Q: What does HSE06 on r²SCAN geometries give for an O atom (bonded to 2 In, 1 Ga and 1 Zn; 3.86 Å from the defect) at interstitial H (charge +1; as a hydroxyl; nearest metals Ga at 2.3 Å, In at 2.6 Å, Ga at 2.6 Å, Zn at 2.7 Å and Ga at 2.9 Å) in amorphous InGaZnO4 (remark: such values missed their lab check; a learned potential made the glass)?
A: The ¹⁷O NMR quadrupolar coupling parameter C_Q is -2.45 MHz.